DD-r2SCAN predicts that the F_{i}-F_{C} complex in 4H-carborundum in P6_3mc (in its lowest form at each charge) (remark: not checked against measurements) has a lowest eigenvalue of the elastic dipole tensor in charge state 0 (positive for lattice expansion) of 14.6 eV, a middle principal value of the elastic dipole tensor Pij at q = 0 (positive = expands the crystal) of 15.6 eV and a largest principal value of the elastic dipole tensor in charge state 0 (positive for lattice expansion) of 21.5 eV.
r2SCAN meta-GGA predicts that Os_{Ga} in InGaZnO4 (indium gallium zinc oxide) in P2/m (with its cations ordered, in its lowest form at each charge) (remark: the supercell may bias an open shell's anisotropy; not checked against measurements) has a lowest principal value of the elastic dipole tensor for q = +2, EF = E_VBM (positive = expansive) of 7.3 eV, a middle eigenvalue of the elastic dipole tensor, charge state +2, EF at the valence band maximum (positive for lattice expansion) of 8.9 eV and a largest eigenvalue of the defect force-dipole tensor at charge +2, with the Fermi level at the valence band edge (positive when the defect expands the lattice) of 15.8 eV.
DD-r2SCAN predicts that Hf_{i} in monoclinic hafnium(IV) oxide (in its lowest form at each charge) (remark: a doubtful state; not checked against measurements) has a lowest principal value of the elastic dipole tensor for q = +4, EF = E_VBM (positive = expansive) of 14.8 eV, a middle eigenvalue of the elastic dipole tensor, charge state +4, EF at the valence band maximum (positive for lattice expansion) of 29.2 eV and a largest eigenvalue of the defect force-dipole tensor at charge +4, with the Fermi level at the valence band edge (positive when the defect expands the lattice) of 34.6 eV.
r2SCAN meta-GGA gives the Li_{Al}-B_{Al} complex in w-aluminium nitride (in its lowest form at each charge) (remark: not checked against measurements) a lowest eigenvalue of the elastic dipole tensor in charge state 0 (positive for lattice expansion) of -11.2 eV, a middle principal value of the elastic dipole tensor Pij at q = 0 (positive = expands the crystal) of -7.9 eV and a largest principal value of the elastic dipole tensor in charge state 0 (positive for lattice expansion) of -4.7 eV.
DD-r2SCAN gives the Si_{i}-As_{Si} complex in elemental silicon-I (in its lowest form at each charge) (remark: the pair may not be bound) a lowest principal value of the elastic dipole tensor for q = +3, EF = E_VBM (positive = expansive) of 8.7 eV, a middle eigenvalue of the elastic dipole tensor, charge state +3, EF at the valence band maximum (positive for lattice expansion) of 9.7 eV and a largest eigenvalue of the defect force-dipole tensor at charge +3, with the Fermi level at the valence band edge (positive when the defect expands the lattice) of 10.4 eV.
DFT (PBEsol) predicts that interstitial Zr in wurtzite GaN in P63mc (in the lowest form on its migration path) (remark: a rival form or path lies close; not checked against measurements) has a lowest principal value of the elastic dipole tensor for q = +2, EF = E_VBM (positive = expansive) of 24.2 eV, a middle eigenvalue of the elastic dipole tensor, charge state +2, EF at the valence band maximum (positive for lattice expansion) of 32.1 eV and a largest eigenvalue of the defect force-dipole tensor at charge +2, with the Fermi level at the valence band edge (positive when the defect expands the lattice) of 33.0 eV.
HSE06 hybrid DFT gives P_{i} in monoclinic gallium sesquioxide (in the lowest form on its migration path) (remark: not checked against measurements) a lowest principal value of the elastic dipole tensor for q = +3, EF = E_VBM (positive = expansive) of 20.8 eV, a middle eigenvalue of the elastic dipole tensor, charge state +3, EF at the valence band maximum (positive for lattice expansion) of 23.3 eV and a largest eigenvalue of the defect force-dipole tensor at charge +3, with the Fermi level at the valence band edge (positive when the defect expands the lattice) of 38.2 eV.
HSE06 hybrid DFT gives the H_{i}-H_{i} complex in theta-aluminum(III) oxide in C2/m (in its lowest form at each charge) (remark: not checked against measurements) a lowest eigenvalue of the elastic dipole tensor in charge state 0 (positive for lattice expansion) of 5.3 eV, a middle principal value of the elastic dipole tensor Pij at q = 0 (positive = expands the crystal) of 6.2 eV and a largest principal value of the elastic dipole tensor in charge state 0 (positive for lattice expansion) of 10.6 eV.
HSE06 hybrid DFT gives the F_{O}-Al_{La} complex in hexagonal lanthanum sesquioxide (in its lowest form at each charge) (remark: the supercell may bias an open shell's anisotropy; unreliable, as a carrier is only weakly bound; not checked against measurements) a lowest eigenvalue of the elastic dipole tensor in charge state 0 (positive for lattice expansion) of -7.1 eV, a middle principal value of the elastic dipole tensor Pij at q = 0 (positive = expands the crystal) of -4.6 eV and a largest principal value of the elastic dipole tensor in charge state 0 (positive for lattice expansion) of 2.9 eV.